Formula, Symmetry, Theory, Remark, Enthalpy of formation [eV atom⁻¹]
CdHg2ZnS4, "R3m, #160", PET-OMat-S (machine-learned potential), -, -0.40
InBrI2, Cm, rSCAN, doubtful: it includes the strain energy of another functional's geometry, -0.87
LaCoNiP2, "I-4m2, #119", PBEsol, -, -1.05
Ca2HfS4, "I4/mmm, #139", LDA, -, -1.91
NbMoGe2, Imm2, PET-OMat-S (machine-learned potential), -, -0.09
Ru2Pt3Ag, P4/mmm, MS2, doubtful: it includes the strain energy of another functional's geometry, 0.04
PdSi2, "Fm-3m, #225", HSE06, -, -0.23
CaSe3, "Aea2, #41", PBEsol, -, -0.90
Sr2NiCu, R3m, optB88-vdW, -, -0.12
Ti3NiCu8, "P-3m1, #164", PET-OMat-S (machine-learned potential), -, 0.01
Zr4V3CrGe4, "C2/m, #12", SevenNet-0 (machine-learned potential), -, -0.64
calcium trisulfide (CaS3), "Aea2, #41", HSE06, -, -1.06